Computed values

crystal; case; theory; electron affinity [eV]
BSe; sheet; LDA; 3.31